formula & case & theory & remark & result \\
\hline
clean RuAl(110) & Pt atom (in C8H12Pt; bonded to 3 C, and to Al and 2 Ru of the surface) of reacted Pt(MeCp)Me3 (split into C8H12Pt (on Al and Ru), CH3 (on Al and Ru) and H (on Ru)), surface coverage 1.00 nm⁻² & r2SCAN+rVV10 & other products may be lower & length of the shortest platinum–carbon bond 1.98 Å; length of the longest platinum–carbon bond 2.13 Å; adsorbate–surface Pt–Al bond length 2.51 Å; length of the shortest bond from platinum to surface ruthenium 2.68 Å; maximum Pt–Ru bond distance to the substrate 2.74 Å; height above the topmost non-hydrogen atom of the adsorbate-free surface 2.2 Å \\
clean (111) surface of iridium & Pt atom (bonded to 6 C) of intact adsorbed Pt(MeCp)Me3, surface coverage 0.98 nm⁻² & r2SCAN+rVV10 & - & length of the shortest platinum–carbon bond 2.03 Å; length of the longest platinum–carbon bond 2.50 Å; height above the topmost non-hydrogen atom of the adsorbate-free surface 4.5 Å \\
Ru(0001), with a quarter layer of O in hcp hollows (2×2) & Pt atom (bonded to 5 C, and to O of the surface) of intact adsorbed Pt(MeCp)Me3, coverage 0.99 per nm² & r2SCAN+rVV10 & partly dissociated, with a bond stretched by over 18% & length of the shortest platinum–carbon bond 2.04 Å; length of the longest platinum–carbon bond 2.47 Å; adsorbate–surface Pt–O bond length 2.27 Å; height above the topmost non-hydrogen atom of the adsorbate-free surface 1.7 Å \\